DFT results

r2SCAN+rVV10 run on CF3 on clean Mo(110), molecular adsorption, coverage 0.89 nm⁻² finished: net Bader charge of the adsorbate = -0.72 e, work function change upon adsorption = 0.10 eV, adsorbate magnetic moment, Hirshfeld spin analysis, magnitude = 0.00 μB
rev-vdW-DF2 run on Ru(0001) with adsorbed CH3CNHCH2 finished: net Bader charge of the adsorbate = -0.39 e, Δφ on adsorption at 1.02 nm² per adsorbate = -1.08 eV, highest unscaled harmonic adsorbate frequency ω_max = 3295 cm⁻¹